DFT results

TM predicts that orthorhombic GePb5C5Sn (Pmm2, No. 25) has a density of states within about 0.4 eV of the Fermi energy of 0.174 states/eV per atom.
hybrid DFT (HSE06) predicts that orthorhombic V11Mo (Immm, No. 71) (-0.75% [010] uniaxial strain) has a density of states within about 0.4 eV of the Fermi energy of 1.181 states/eV per atom.
LAK gives tetragonal Zr2Fe2GeSb (I-42d, No. 122) (nonmagnetic calculation) a density of states within about 0.4 eV of the Fermi energy of 1.330 states/eV per atom.
r2SCAN+D3(BJ) predicts that triclinic C14H12N2Se4 (P-1, No. 2) has a density of states within about 0.4 eV of the Fermi energy of 0.091 states/eV per atom.
HSE06+D3(BJ) gives Ti2Se3Te (P-6m2) a density of states within about 0.4 eV of the Fermi energy of 0.286 states/eV per atom.
DFT (PBEsol) predicts that orthorhombic CaAuGa (Pnma, No. 62) has a density of states within about 0.4 eV of the Fermi energy of 0.484 states/eV per atom.
DFT (PBEsol) gives trigonal Co5Ni2Ge4 (P3m1, No. 156) a density of states within about 0.4 eV of the Fermi energy of 0.933 states/eV per atom, a spin polarisation in the vicinity of the Fermi level of -25.24 % and a maximum local spin moment of 1.052 Bohr magnetons.
DFT (LDA) predicts that tetragonal CdCrRh4Ga2 (P4/mmm, No. 123) (remark: doubtful: the average over energy may be far from the value at the Fermi level itself, and can even change the other way) has a density of states within about 0.4 eV of the Fermi energy of 0.613 states/eV per atom.
DFT (PBEsol) predicts that RhIn3 (Pnma) has a density of states within about 0.4 eV of the Fermi energy of 0.415 states/eV per atom and an energy per atom referenced to the P42/mnm structure of 12.65 meV per atom.
OFR2 gives tetragonal ordered NiZr0.625Ti0.375 (I4/mmm, No. 139) (+2.25% [100]/[001] shear strain) a density of states within about 0.4 eV of the Fermi energy of 1.117 states/eV per atom.
PBEsol+SOC gives hexagonal HfNi6Ge6 (P6/mmm, No. 191) (-0.75% biaxial strain parallel to (0001)) a density of states within about 0.4 eV of the Fermi energy of 0.586 states/eV per atom.
AM05 predicts that monoclinic ordered Sn2ZnS1.5Se1.5 (C2/m, No. 12) (under an applied pressure of 4.5 GPa) has a density of states within about 0.4 eV of the Fermi energy of 0.140 states/eV per atom.
vdW-DF-cx predicts that Sr3MnN3 (P63/m) (no spin) has a density of states within about 0.4 eV of the Fermi energy of 0.687 states/eV per atom.
hybrid DFT (HSE06) gives triclinic BeCu2PbTe4 (P1, No. 1) a density of states within about 0.4 eV of the Fermi energy of 0.223 states/eV per atom.
LAK predicts that orthorhombic NiCu3Al8 (C222, No. 21) (under an applied pressure of 12 GPa) has a density of states within about 0.4 eV of the Fermi energy of 0.325 states/eV per atom.
DFT (r2SCAN) gives Sr3RuFe2O9 (P4/mmm) a density of states within about 0.4 eV of the Fermi energy of 0.203 states/eV per atom, a spin polarisation in the vicinity of the Fermi level of -0.61 % and a maximum local spin moment of 3.500 Bohr magnetons.
DFT (r2SCAN) gives trigonal Co6NiTa2V2 (P3m1, No. 156) a density of states within about 0.4 eV of the Fermi energy of 0.869 states/eV per atom.
DFT (PBEsol) gives cubic CuVO3 (Im-3, No. 204) (-3% biaxial (001) strain at constant perpendicular cell length) a density of states within about 0.4 eV of the Fermi energy of 0.455 states/eV per atom, a ΔE vs. the undeformed cell of 35.30 meV per atom and an average of the two in-plane principal stresses (tension taken as positive) of -20.74 GPa.
DFT (PBEsol) gives Hf3NbC2Si2 (P-6m2) a density of states within about 0.4 eV of the Fermi energy of 0.383 states/eV per atom.
DFT (r2SCAN) gives tetragonal UPdSb2 (P4/nmm, No. 129) (remark: doubtful: the run may have ended in a false, metastable or unconverged electronic or spin state) a density of states within about 0.4 eV of the Fermi energy of 1.085 states/eV per atom and a maximum local spin moment of 2.188 Bohr magnetons.
MS0 gives ThCr2Si2-type ScCo2Si2 a density of states within about 0.4 eV of the Fermi energy of 0.356 states/eV per atom.
hybrid DFT (HSE06) gives CrNi2 (Pnma) a density of states within about 0.4 eV of the Fermi energy of 0.633 states/eV per atom.
DFT (r2SCAN) predicts that hexagonal NaTe (P63/mmc, No. 194) (under an applied pressure of 0.5 GPa) (remark: doubtful: the cell's symmetry or starting geometry may have kept it from a lower structure) has a density of states within about 0.4 eV of the Fermi energy of 0.407 states/eV per atom.
hybrid DFT (HSE06) gives monoclinic TiNiAl6 (C2, No. 5) a density of states within about 0.4 eV of the Fermi energy of 0.302 states/eV per atom.
BLYP predicts that In3AsSb2 (P-3m1) (+1.6% uniaxial strain along [0001], other dimensions held) has a density of states within about 0.4 eV of the Fermi energy of 0.554 states/eV per atom.
DFT (PBEsol) gives monoclinic ZrTi2SnS8 (C2/m, No. 12) (+3% [010]/[001] shear strain) a density of states within about 0.4 eV of the Fermi energy of 0.215 states/eV per atom, a ΔE vs. the undeformed cell of 1.061 meV per atom and a shearing stress (τ) of 0.535 GPa.
GFN1-xTB (tight binding) predicts that orthorhombic NbMo3S8 (Imm2, No. 44) has a density of states within about 0.4 eV of the Fermi energy of 0.379 states/eV per atom.
MGGAC predicts that monoclinic In5BP4Sb2 (Cm, No. 8) has a density of states within about 0.4 eV of the Fermi energy of 0.065 states/eV per atom.
DFT (PBEsol) gives rhombohedral ordered In2Se0.5S0.5 (R-3m, No. 166) (under an applied pressure of 2 GPa) a density of states within about 0.4 eV of the Fermi energy of 0.362 states/eV per atom.
DFT (PBEsol) predicts that monoclinic NbMoTi4Si2C8 (Pm, No. 6) has a density of states within about 0.4 eV of the Fermi energy of 0.373 states/eV per atom.
hybrid DFT (HSE06) predicts that hexagonal ordered HfZrCSe0.5S0.5 (P-6m2, No. 187) (P-6m2 configuration, 32% heteroatomic pairs) has a density of states within about 0.4 eV of the Fermi energy of 0.167 states/eV per atom.
LAK predicts that tetragonal Sn8GePb7 (P-4, No. 81) has a density of states within about 0.4 eV of the Fermi energy of 0.155 states/eV per atom.